Q: What does PBEsol on HSE06 geometries give for a substitutional In atom adjacent to a substitutional Au atom in Si-I (charge -1, spin 1/2, about Cs symmetry, nucleus: In with 3 Si at 2.53 to 2.54 Å and 1 Au at 2.74 Å, part of the defect, 3.84 Å from the atom with the most spin)?
A: The Voronoi atomic spin population ρ is 0.014 electrons.

Q: What does DD-PBE0 on HSE06 geometries give for Fe on Si's site in 3C-SiC (F-43m) (3C polytype, charge -1, spin 5/2, about Td symmetry, nucleus: Fe with 4 C at 2.00 to 2.01 Å, part of the defect and with the most spin)?
A: The Voronoi atomic spin population ρ is 3.807 electrons.

Q: What does PBEsol on HSE06 geometries give for interstitial H adjacent to an Y-site vacancy in cubic Y2O3 (Ia-3, cubic) (charge -1, spin 1/2, on the Y site with 6 O at a mean 2.28 Å, about C1 symmetry, nucleus: Y with 6 O at 2.12 to 2.39 Å, 2.39 Å from the atom with the most spin) (remark: this charge is never the stable one)?
A: The Voronoi atomic spin population ρ is -0.007 electrons.

Task: estimate the DD-PBE0 on HSE06 geometries result for a Sr atom occupying a Hf lattice site adjacent to a Sn atom occupying a Hf lattice site in m-HfO2 (charge -1, spin 1/2, about C1 symmetry, nucleus: Hf with 7 O at 2.04 to 2.21 Å, 2.17 Å from the atom with the most spin) (remark: this charge is never the stable one).
Answer: Voronoi atomic spin population ρ -0.006 electrons